DFT results

Compound & Case & Functional & Remark & Δn$_s$ in the atomic sphere relative to the same atom without the defect \\
\hline
a-InGaZnO$_4$ (low density, 4.75 g/cc) & In atom (with a share of the trapped electrons; neighbours O at 2.13, 2.14, 2.18 and 2.19 Å; nearest metal Ga at 2.66 Å; 2.27 Å from the defect) at an O vacancy holding one H (charge -1; as H on metal; the missing O was bonded to 1 In and 2 Ga; nearest metals Ga at 1.6 Å, Ga at 1.8 Å, In at 2.3 Å, Zn at 3.2 Å and Zn at 3.2 Å) & r²SCAN & a learned potential made the glass; metals trap two of the electrons, and in HSE06 such forms are almost never as stable as charge +1 & 0.07 \\